Calculated properties

We ran r2SCAN+rVV10 on Y6As3TeSe2 (space group C2/m, monoclinic) and found that its density of electronic states at εF is 0.35 per eV per atom.

When NiAl6Ge2 (space group P-62m, hexagonal) is calculated with r2SCAN, the density of electronic states at εF is 0.38 per eV per atom.

When Ti5B2Se (space group I4/mcm) is calculated with r2SCAN, the density of electronic states at εF is 0.70 per eV per atom.

When Sc4Ru2RhGa (space group R-3m, rhombohedral) is calculated with r2SCAN, the density of electronic states at εF is 0.61 per eV per atom.

We ran r2SCAN on Ca4InO5 (space group I4/m) and found that its density of electronic states at εF is 0.087 per eV per atom.

When Rh4Al (space group I4/m) is calculated with r2SCAN, the density of electronic states at εF is 1.08 per eV per atom.

We ran r2SCAN+rVV10 on AuSn2As3 (space group Cc, monoclinic) and found that its density of electronic states at εF is 0.075 per eV per atom.

We ran r2SCAN on Mg2In3Sn4 (space group C2/m, monoclinic) and found that its density of electronic states at εF is 0.34 per eV per atom.